{"formula": "Sc2TiN3", "sg": "P-3m1", "case": "spin-orbit: if heavy", "xc": "r²SCAN", "resistivity at 300 K of a square wire 8 nm wide in r2SCAN, with any correction for spin-orbit coupling [μΩ cm]": 33.3}
{"formula": "S1 Sc2 Se2", "sg": "Fddd, no. 70", "xc": "HSE", "theoretical least direct gap [eV]": 1.63}
{"formula": "Os1 Pt4", "sg": "R-3m, no. 166", "xc": "optB86b-vdW", "volume [Å³/atom]": 15.1}
{"formula": "Nb2Co3Si", "sg": "P63/mmc", "xc": "r2SCAN, harmonic", "lowest optical phonon at Γ (negative if imaginary) by r2SCAN [cm⁻¹]": 79, "highest phonon at Γ without the LO shift by r2SCAN [cm⁻¹]": 448, "lowest phonon among the waves that double the cell (negative if imaginary) by r2SCAN [cm⁻¹]": 54, "most imaginary phonon (negative, or 0 if there is none) by r2SCAN [cm⁻¹]": 0, "top of the phonon spectrum by r2SCAN [cm⁻¹]": 448, "mean phonon frequency by r2SCAN [cm⁻¹]": 213}
{"formula": "Dy2AlGe", "sg": "Amm2", "xc": "r²SCAN", "density [g/cm³]": 7.49, "energy above competing phases [meV/atom]": 28, "states at Fermi level [per eV per atom]": 0.34}
{"formula": "Se5 Sn6", "sg": "C2/m, no. 12", "xc": "r2SCAN+rVV10", "shear modulus [GPa]": 11, "Young's modulus [GPa]": 30}
{"formula": "Pb1 Sn1 Te2", "sg": "R-3m, no. 166", "case": "temperature: 600", "xc": "a constant relaxation time in r2SCAN with spin-orbit coupling", "Seebeck coefficient without doping at 600 K [μV/K]": 34}
{"formula": "P3 Pt1", "sg": "Im-3, no. 204", "xc": "r²SCAN", "formation energy [eV/atom]": -0.44}
{"formula": "NiAuGe2", "sg": "P-3m1", "case": "(10-11) surface, no spin", "xc": "r²SCAN", "work function [eV]": 4.61}
{"formula": "Al1 Ga3 P4", "sg": "P-43m, no. 215", "xc": "HSE", "lattice thermal conductivity in its best direction at 300 K by the Boltzmann equation in HSE06 [W/(m K)]": 62.15}
{"formula": "TbNi6Ge4", "sg": "R-3m", "xc": "r²SCAN", "density [g/cm³]": 9.11, "energy above competing phases [meV/atom]": 140, "states at Fermi level [per eV per atom]": 0.74}
{"formula": "As1 Sb1 Te3", "sg": "C2/m, no. 12", "xc": "HSE", "theoretical least direct gap [eV]": 0.64}